DFT (r2SCAN) run on ordered Hf0.5Zr0.5O2(100) surface (space group Cmmm), O-terminated, with HfZrO2 beneath finished: outward relaxation of surface O atoms relative to the slab center = 0.03 angstrom
DFT (r2SCAN) run on α-PbO2-type MgF2(110) surface, F-terminated, with Mg beneath finished: outward relaxation of surface F atoms relative to the slab center = -0.05 angstrom
DFT (r2SCAN) run on B2 TiRh(100) surface (space group Pm-3m), terminated by a half layer of Rh, with Ti beneath finished: outward relaxation of surface Rh atoms relative to the slab center = -0.27 angstrom
DFT (r2SCAN) run on Al1 La3 Mg1 S7(10-10) surface (space group P63), terminated by a half layer of Mg, with S beneath finished: outward relaxation of surface Mg atoms relative to the slab center = -0.38 angstrom